Simulation summary

[DFT-PBEsol] SiO₂(101) (α-cristobalite, 4.9 single silanols/nm²), band of the O-H stretch of OH bonded to Si (2 modes per cell) at the reacting site after the step O-SiMe3* + WF6 → O-WF5* + SiMe3F (earlier: SiMe3(NMe2) binds at O-H and loses NMe2 as HNMe2), 1.6 nm² cell (remark: not checked against measurements; the product may have lower forms; rough, from few k-points): infrared intensity (per cell, summed over both in-plane directions) = 170 km/mol